Simulation summary

rock-salt AsLa (Fm-3m) / derived from r2SCAN and from the RPA on formation and cohesion (on PBE's orbitals) / correction by the RPA to the formation energy 0.18 eV per atom
AsSeY (Pnma) / PBE / energy of formation -1.43 eV per atom
BaB2C2 (I4/mcm), no spin / r2SCAN / density 4.57 g/cm³ / cohesive energy 6.23 eV/atom
NiAlO2 (R-3m) / r2SCAN+U / bulk modulus 186 GPa